DFT results

With PW6B95-D3(BJ)//ωB97X-D3(BJ), we obtain for the reactant complex of the gas-phase abstraction Rh(C2H4)2(acac) + H → Rh(CH3C(O)CHC(CH2)O)(C2H4)2 + H2 (doublet; acac: acetylacetonate) (remark: not checked against measurements) an enthalpy at 298 K relative to the separated reactants of -102.0 kJ/mol. With PW6B95-D3(BJ)//ωB97X-D3(BJ), we obtain for the WOCl4···H2O2 precursor complex on the gas-phase protolysis pathway to WO(OOH)Cl3 + HCl (in the singlet electronic state) (remark: not checked against measurements) an enthalpy at 298 K relative to the separated reactants of -54.5 kJ/mol. Calculations on the product complex of the gas-phase reaction Si(OCH3)3(CH2CH2CH3) + Si(NH2)4 → Si(NH2)3(NHSi(OCH3)2(CH2CH2CH3)) + CH3OH (singlet; second reactant: a molecular model of an amino group; surface modeled: silicon nitride) with ωB97M-V//ωB97X-D3(BJ) (remark: not checked against measurements) yield an enthalpy at 298 K relative to the separated reactants of -3.3 kJ/mol. With ωB97M-V//ωB97X-D3(BJ), we obtain for the reactant complex of the gas-phase protolysis TiBr4 + HN(CH3)2 → Ti(N(CH3)2)Br3 + HBr (singlet) (remark: not checked against measurements) an enthalpy at 298 K relative to the separated reactants of -77.4 kJ/mol. Calculations on the encounter complex in the gas-phase silyl-transfer reaction between RuCl2(CO)3 and SiH4 yielding Ru(SiH3)Cl(CO)3 and HCl (in the singlet electronic state) with PBE0-D3(BJ)//ωB97X-D3(BJ) (remark: not checked against measurements) yield an enthalpy at 298 K relative to the separated reactants of -59.0 kJ/mol. Calculations on the reactant complex of the gas-phase ligand exchange MoCl4 + AlH(CH3)2 → MoHCl3 + Al(CH3)2Cl (triplet) with PW6B95-D3(BJ)//ωB97X-D3(BJ) (remark: not checked against measurements) yield an enthalpy at 298 K relative to the separated reactants of -52.5 kJ/mol. Calculations on the reactant complex of the gas-phase protolysis Cu(iPr-amd) + HI → CuI + HiPr-amd (singlet; HiPr-amd: N,N'-diisopropylacetamidine, iPr-amd: N,N'-diisopropylacetamidinate) with PW6B95-D3(BJ)//ωB97X-D3(BJ) (remark: not checked against measurements) yield an enthalpy at 298 K relative to the separated reactants of -96.5 kJ/mol. With PBE0-D3(BJ)//ωB97X-D3(BJ), we obtain for the product complex of the gas-phase ligand exchange Al(CH3)2Cl + AlCl3 → Al(CH3)Cl2 + Al(CH3)Cl2 (singlet) (remark: not checked against measurements) an enthalpy at 298 K relative to the separated reactants of -151.5 kJ/mol. With ωB97M-V//ωB97X-D3(BJ) (ωB97X-V for some structures), we obtain for the entrance-channel complex of the gas-phase Ru(C6H6) + Si(NH2)4 → RuH(NHSi(NH2)3)(C6H6) reaction (triplet; second reactant: a molecular model of an amino group; surface modeled: silicon nitride) (remark: not checked against measurements) an enthalpy at 298 K relative to the separated reactants of -107.3 kJ/mol. With PBE0-D3(BJ)//ωB97X-D3(BJ), we obtain for the reactant complex of the gas-phase ligand exchange MoO2Br2 + Al(N(CH3)2)3 → MoO2(N(CH3)2)Br + Al(N(CH3)2)2Br (singlet) (remark: not checked against measurements) an enthalpy at 298 K relative to the separated reactants of -131.1 kJ/mol. Calculations on the reactant complex (RC) for TaCl5 + CH3CH(CH3)OH → Ta(CH3CH(CH3)O)Cl4 + HCl (protolysis, gas phase) (in the singlet electronic state) with r²SCAN-D4//ωB97X-D3(BJ) (remark: not checked against measurements) yield an enthalpy at 298 K relative to the separated reactants of -92.9 kJ/mol. With PBE0-D3(BJ)//ωB97X-D3(BJ), we obtain for the pre-reactive complex for the oxidative addition reaction PtCl2(CO) + H2O → PtH(OH)Cl2(CO) in the gas phase (in the singlet electronic state) (remark: not checked against measurements) an enthalpy at 298 K relative to the separated reactants of -130.3 kJ/mol. With ωB97M-V//ωB97X-D3(BJ), we obtain for the reactant complex of the gas-phase oxidative addition RhCl(PF3)2 + HI → RhHClI(PF3)2 (singlet) (remark: not checked against measurements) an enthalpy at 298 K relative to the separated reactants of -79.6 kJ/mol. Calculations on the Si(OCH3)3(CH2CH2CH3)···SiH3NHSiH3 precursor complex for gas-phase conversion to Si(OCH3)2(N(SiH3)2)(CH2CH2CH3) and CH3OH (singlet; second reactant: a molecular model of an imide bridge; surface modeled: silicon nitride) with r²SCAN-D4//ωB97X-D3(BJ) (remark: not checked against measurements) yield an enthalpy at 298 K relative to the separated reactants of -30.0 kJ/mol. With r²SCAN-D4//ωB97X-D3(BJ), we obtain for the reactant complex of the gas-phase reaction MoO2Br2 + Si(OH)2(OSiH3)2 → MoO2(OSi(OH)(OSiH3)2)Br + HBr (singlet; second reactant: a molecular model of a geminal silanol; surface modeled: silica) (remark: not checked against measurements) an enthalpy at 298 K relative to the separated reactants of -40.0 kJ/mol. Calculations on the product complex for the gas-phase ligand-exchange reaction RhF6 + SiH2Cl2 → RhClF5 + SiH2ClF (multiplicity = 4) with PW6B95-D3(BJ)//ωB97X-D3(BJ) (remark: not checked against measurements) yield an enthalpy at 298 K relative to the separated reactants of -173.9 kJ/mol.